First-principles data

* gaseous YO(OH)⁺, doublet, cation of: hydroxooxoyttrium: ωB97X-D3(BJ) net Hirshfeld charge on the Y atom 1.44 e, Hirshfeld atomic charge of the terminal O on the Y centre -0.26 e, Hirshfeld charge on the OH ligand -0.18 e, Hirshfeld spin on Y 0.04, Hirshfeld N_α − N_β for the terminal O on the central Y 0.94, Hirshfeld spin population on the hydroxo ligand 0.02
* Si-Sn bond breaking by HF2⁻(aq) in SiGeSn modeled as a SiF3-SnH3 cluster, 3 additional explicit H₂O, etchant at 1 mol L⁻¹, associative reaction path: LC-ωPBE-D3(BJ)/SMD//B3LYP-D4 (remark: this method missed its lab check; rough, as its top isn't a saddle) Δ‡G at 25 °C (greatest increase from the reactants or any preceding local minimum) 26.7 kJ/mol, log10 k (Eyring, per bond, k in s⁻¹, 25 °C, 1 M etchant) 8.1
* monoclinic (P21/c) HfO2 with Al on 3.12% of the cation sites, Sc on 3.12% of the cation sites and compensating vacancies on 1.56% of the O sites, stress-free, one quasi-random Hf30AlScO63 cell: r²SCAN+rVV10 (remark: not checked against measurements) smallest pseudocubic lattice constant 5.094 Å, median of the three pseudocubic lattice parameters 5.167 Å, largest of the three pseudocubic cell lengths 5.246 Å
* glassy HfSiO4, reaction Si-O + H2O → Si-OH + H-O of one molecule with one Si-O bond, mean from a sample of 3 typical bonds: r²SCAN+rVV10 (remark: barely checked against measurements; a learned potential made the glass; probably about 0.2 eV too low, to judge by coupled cluster on molecules; the search is unsure in glasses with a metal; at some sites the attacked bond doesn't fully break; at some sites it includes the molecule's move from another atom, where it may react more easily) ΔE‡ relative to the molecule's lowest minimum beside the bond 1.89 eV
* bare W(110), reaction WCl5 → WCl4* + Cl* at a full inhibitor layer of butanethiol (bound by BuSH → C4H9* + S* + ½ H2; 2.7 per nm²), 1.48 nm² cell, gas at 10 Pa: transition-state theory on optB88-vdW//r²SCAN+rVV10 (remark: not checked against measurements; from a constrained structure, not a true saddle; the adsorbed precursor is ionized, so this holds only at about one per cell; the inhibitors move aside, over an unknown barrier; the product can fall back, so it assumes a further step that takes 1 s; the rate leaves out the wait in a deeper state, so may be far too fast; the top may be a constrained point on the way into the layer; with estimated vibrations) log10(r_net / s⁻¹) per site at 250 °C, competing reactions neglected 4.1, log10(r_net / s⁻¹) per site at 400 °C, competing reactions neglected 3.5, log10(r_net / s⁻¹) per site at 550 °C, competing reactions neglected 0.5
* O interstitial defect in amorphous InGaZnO4, peroxide site, distances for charge 0: r(In–O_a) = 2.16, 2.40 Å, r(Ga–O_b) = 1.86 Å, r(In–O_b) = 2.24 Å: r²SCAN (remark: a learned potential made the glass; not checked against measurements, and a related check on crystals missed; a single hole may be bound too weakly; one site in one model; the holes would rather be in the valence band) E_c − ε(0/-1) 1.27 eV, ε(0/-1) − E_v -0.01 eV
* intermediate for Si-O bond breaking in wet etching of SiO2 by aqueous OH⁻ (cluster model Si(OH)3-OSiH3), 3 further explicit waters, etchant at 1 mol/L, associative path; at this point: adduct: ωB97M-V/SMD//B3LYP-D4 bond order (Wiberg) of the Si–O linkage to the departing fragment 0.54, IAO charge on the central Si atom 1.86 e, IAO-derived partial atomic charge on the O being displaced -1.05 e
* isolated Li atom on suspended pristine bilayer SiO2 (hexagonal): rev-vdW-DF2 on r²SCAN+rVV10 geometries (remark: the same calculation in r2SCAN+rVV10 missed its lab check) E_bind at the most favourable binding site, free-atom reference, positive when bound 0.51 eV, E_TS (through-sheet penetration, free atom = 0) 0.13 eV
* 4H-SiC, H–Si defect pair (H(i)–Si(C)), 4H polytype, charge -1, Cs symmetry, local vibrational mode: the 2nd highest of 3: HSE06 at r²SCAN's lattice vibrational frequency in the harmonic approximation 1470 1/cm
* amorphous Al2O3 surface with an OH density of 7.2 nm⁻², reaction Mo(C6H6)2 → Mo(C6H6)* + C6H6 at a full inhibitor layer of acetic acid (bound by AcOH + OH* → C2H3O2* + H2O; 5.4 per nm²), less one molecule per cell,, simulation cell cross-section 1.11 nm²: optB88-vdW//r²SCAN+rVV10 (remark: not checked against measurements; a structure isn't fully relaxed; one patch of a glass that a learned potential made; the reference layer relaxed to a lower form; the separated products may be too high; the slab has a lower form) reaction energy including product desorption, relative to the separated reactants 1.87 eV
* dissociative electron attachment to gas-phase Ru(CO)3(PH3) producing Ru(CO)2(PH3)⁻ and CO: PBE0-D3(BJ)//ωB97X-D3(BJ) (remark: not checked against measurements) minimum energy thermochemically required for the reaction at 0 K 0.65 eV
* interstitial molecular O2 in amorphous In-Ga-Zn-O with In:Ga:Zn of 2:1:2, at a site beside a void where it rests at charge 0 as a triplet O2 molecule, with O bonded to Zn at 2.35 Å, and O bonded to In at 2.56 Å: r²SCAN (remark: a learned potential made the glass; not checked against measurements, and a related check on crystals missed; one site in one model) effective electron–electron correlation energy U 0.13 eV